Calculated properties

Compound; Space group; Case; Method; Calculated E_gap [eV]; observed
LiCuO; I4/mmm; -; RPBE; 1.52; -
SnSrS3; Pnma; -; r2SCAN; 1.12; -
Al3Cu2Ir; Cmmm; (010) slab, 12.5 Å film; optB88-vdW; 0.00; -
quartz-type GeO2; -; (0001) slab, 9.4 Å film; HSE06@PBE; 4.90; bulk GeO2 (hexagonal, quartz type, P3121): band gap 6.6 eV
AlSc2N3; P-3m1; (10-10) slab, 5.4 Å film; LDA; 1.72; -
PtSeTe; P3m1; (11-20) slab, 9.8 Å film; WC; 0.00; -
AuLiO; I4/mmm; -; HSE06+D3(BJ)-ATM; 1.89; -
Pt3SeS5; -; sheet; HSE06; 2.60; -
B4N3P; Cm; (010) slab, 6.8 Å film; HSE06@PBE; 2.37; -
Y2AsPO8; I-4m2; -; HSE06@PBE; 6.31; -
WSi2; -; (001) thin film, about 12 Å thick, with Ge for the outermost Si; PBE+SOC; 0.00; -
SnPbO2; P4/nmm; ultrathin sheet, 2 layers; LDA; 1.60; -